When MnMgLi₂Br₆ (R3) is calculated with hybrid DFT (HSE06), the computed Eg^dir is 4.84 eV.
We ran r²SCAN+rVV10 on Tl2Ac2Ti3O10 (I4/mmm) and found that its thallium 6s occupation number per atom is 1.8, its occupied Tl 6s band centre relative to the VBM is -3.27 eV, its thallium 6p occupation number per atom is 0.6, its occupied Tl 6p band centre relative to the VBM is -3.40 eV, its actinium 6d occupation number per atom is 1.0 and its occupied Ac 6d band centre relative to the VBM is -3.26 eV.
We ran r²SCAN+rVV10 on VAgRb₂Se₄ (Fddd) and found that its hole effective mass along the a axis is 0.68 m0, its hole mass along the b-axis is 1.5 m0 and its c-axis hole effective mass is 3.5 m0.
When Ga₂Ir₂Y (I4/mmm) is calculated with DFT (r2SCAN), the density of states at the Fermi level is 0.63 per eV per atom.
When Pd₁₅Mn₄Ti (P4/mmm) is calculated with DFT (r2SCAN), the heat of formation is -0.42 eV/atom.
We ran r²SCAN+rVV10 on C₁₄H₁₆N₂O₆Zn (P1̄) and found that its hole effective mass at 5° from the b axis is 18 m0 and its hole mass 10° off [101̄] is 45 m0.
We ran r²SCAN+U on CoVO4 (C2/m) and found that its V/N is 10.6 Å^3/atom.
When InTa₄SiC₂ (P6̄m2) is calculated with DFT (r2SCAN), the bare Drude plasma energy is 3.82 eV, the minimum unscreened ħω_p over polarizations is 2.38 eV, the lowest plasmon frequency is 20.72 eV, the percentage of solar radiation absorbed by an opaque slab is 45 %, the luminous transmittance of a 10 nm thick film is 25 % and the spectral width of the indefinite-permittivity range is 0.00 eV.
We ran DFT (r2SCAN) on Tb₃PmS₆ (P2₁/m) and found that its electron effective mass m* is 0.75 m0.
We ran r²SCAN+rVV10 on KSr2AcSe4 (P2/m) and found that its electron effective mass m* is 0.47 m0.
When Ir₂Ca₂Si (C2/c) is calculated with DFT (r2SCAN), the Ca 3d contribution to N(EF) in states per eV per Ca atom is 0.13, the Ir 5d contribution to N(EF) in states per eV per Ir atom is 0.21 and the Si 3p contribution to N(EF) in states per eV per Si atom is 0.19.
We ran DFT (r2SCAN) on PtMoTiZr (F4̄3m) and found that its heat of formation is -0.60 eV/atom.